Computed values

formula, symmetry, case, experiment, functional, electron band mass [m0]
strontium tin sulfide SrSnS2, Fd-3m, -, -, r²SCAN, 0.38
α-Hg2MoO4, -, -, -, r2SCAN+D4, 0.63
ScOCl, Pmmn, -, -, r2SCAN+rVV10, 2.03
Ac2ZnGeO6, Fm-3m, -, -, r²SCAN, 0.30
Si2PH, Pnma, -, -, r²SCAN, 0.63
GeF2, P2_12_12_1, -, -, r²SCAN, 1.25
NaYMo2O8, I-4, -, -, r²SCAN, 2.32
antifluorite Li2S, Fm-3m, -, -, HSE06 with spin-orbit coupling where it matters, 0.39
half-Heusler ScPtSb, -, -, -, r2SCAN+rVV10, 1.06
thallium iron gallium selenide Tl2FeGaSe4, I-42m, -, -, r2SCAN+rVV10, 0.88
InGaS3, R3m, -, -, r2SCAN+rVV10, 0.22
NbOBr2, C2, -, -, r2SCAN+rVV10, 1.01
MgAlTe2Br, P3m1, -, -, HSE06 with spin-orbit coupling where it matters, 0.40
Mn4Se3S, R-3m, -, -, r2SCAN+rVV10, 1.47
CuTe2Br, P21/c, -, -, r2SCAN+rVV10, 0.77
potassium niobium sulfide KNbS2, P6_3/mmc, carriers: electrons, -, HSE06 with spin-orbit coupling where it matters, 0.64
SbBr3, P2_12_12_1, -, -, r2SCAN+D3, 0.80
TlIn2Br3, Cmcm, -, -, r²SCAN, 0.28
La2O2Te, I4/mmm, -, -, r2SCAN+rVV10, 1.59
Li(H2Se)(SeH), C2/m, -, -, r2SCAN+rVV10, 0.47
SrInGaP2, P63mc, -, -, r²SCAN, 0.17
scandium selenide Sc2Se3, C2/m, -, -, r²SCAN, 0.40
NaGeP, R3m, -, -, GGA-PBE, 0.27
indium telluride InTe, P6_3/mmc, -, "InTe (tetragonal, I4/mcm): electron mass 0.09 m_e", r²SCAN, 0.27
palmierite-type Pb3V2O8, -, -, -, r2SCAN+rVV10, 5.04
mercury zinc selenide HgZn3Se4, Pmm2, -, -, r²SCAN, 0.10
AsTeI, P3m1, -, -, r2SCAN+D4, 0.58
barium indium tungsten oxide BaIn2W2O8, R-3m, -, -, r²SCAN, 1.39
KCaI3, Pnma, -, -, r2SCAN+rVV10, 1.72
Tl2SeO3, P321, -, -, r2SCAN+rVV10, 0.91
GeSbAsSe4, R3m, -, -, r2SCAN+rVV10, 0.26
YHfTaO6, Pc, -, -, r²SCAN, 3.29